First-principles data

DFT (PBEsol) gives a (100)-oriented surface of tetragonal RhNiCu<sub>2</sub> (I-4m2, No. 119) (5.5 Å thick film) a work function Φ of 5.0 eV.

HISS predicts that a (110) film of MnNi3Ga (about 8 Å thick (on the ordered crystal's own axes)) (remark: doubtful) has a work function Φ of 4.3 eV.

hybrid DFT (HSE06) predicts that a (001)-oriented surface of monoclinic Ta<sub>2</sub>RuSi<sub>2</sub> (C2/m, No. 12) (7.9 Å thick film) has a work function Φ of 4.2 eV.

HSEsol gives a (001) slab of NiCu<sub>3</sub> (approximately 13 Å in thickness, {10-10}-oriented in the parent hexagonal frame, indium in place of the outermost copper) a work function Φ of 4.3 eV.

GAM predicts that a (0001)-oriented surface of rhombohedral Ti<sub>3</sub>Nb<sub>2</sub>Al<sub>2</sub> (R-3m, No. 166) (13.3 Å thick film) has a work function Φ of 3.0 eV.

hybrid DFT (HSE06) gives the (110) surface of CaInAs (P4/nmm) (11.7 Å film) a work function Φ of 4.3 eV.

r2SCAN+rVV10 gives Sb substituting for Se (SbSe) (site 2 of 3) in a sheet of CuNb<sub>2</sub>Se<sub>6</sub> (1 in every 18 substituted) (remark: doubtful) a work function Φ of 5.3 eV.

HSE12s predicts that a (100)-oriented surface of tetragonal YZrGe (I4/mmm, No. 139) (8.2 Å thick film) has a work function Φ of 3.3 eV.

OFR2 predicts that a (110)-oriented surface of tetragonal Y<sub>5</sub>SbBi<sub>4</sub> (I4/m, No. 87) (13.9 Å thick film) has a work function Φ of 3.9 eV.

DFT (PBEsol) gives the (10-10) surface of ScS (P63/mmc) (12.3 Å film) a work function Φ of 3.7 eV.

r2SCAN+SOC predicts that a (100)-oriented surface of tetragonal TiW<sub>2</sub> (I4/mmm, No. 139) (11.0 Å thick film) has a work function Φ of 3.9 eV.

TASK gives the (010) surface of Pt5NiGe3 (Amm2) (17.3 Å film) a work function Φ of 4.8 eV.